Calculated properties

crystal & space group & method & theoretical density [g/cm3] & energy above the lowest-energy combination of other phases [meV per atom] & E$_{coh}$ per atom [eV per atom] & total density of states (TDOS) at E$_{F}$ [per eV per atom] \\
\hline
Sc3 Se1 Te3 & I4$_{1}$32 & r2SCAN+rVV10 & 5.38 & 37 & 4.81 & 0.47 \\